DFT results

At the DFT-r2SCAN level, the (11-20) surface of Ti4Co3Pd (R-3m) (8.5 Å film) (remark: doubtful) shows a surface energy of 1.98 J/m².

At the DFT-PBEsol level, a neutral Ti vacancy (13-fold site) in Ti$_6$Al$_2$P (#189) (54 atoms per supercell, pure elements as reference) shows a defect formation energy of 2.98 eV.